First-principles data

* bixbyite In2O3 (Ia-3), Cr on In's site, charge +2, spin 1/2, on the In site with 6 O at a mean 2.19 Å, about C2 symmetry, nucleus: In with 6 O at 2.16 to 2.33 Å, 3.73 Å from the atom with the most spin, mean of 2 alike: hybrid DFT (HSE06) (remark: the isotropic part lacks core polarization) isotropic part of the ¹¹⁵In hyperfine interaction 15.2 MHz, axial component of the ¹¹⁵In hyperfine tensor, (A∥ − a<sub>iso</sub>)/2 0.66 MHz